ScTiFe2Re2 (Imm2) / MACE-MPA-0 (machine-learned potential) / compression modulus 184 GPa
CdHfO3 (#148), (10-10)-plane biaxial strain: +2.4%, cell clamped out of plane / r²SCAN / calculated minimum vertical band gap 3.382 eV
Ag2AuF6Na3 (#12), (001)-plane biaxial strain: +1.6%, cell clamped out of plane / HSE06 / calculated energy band gap 3.46 eV
LaN2 (C2/c) / r²SCAN / electron-phonon resistivity at 300 K 25.2 μΩ-cm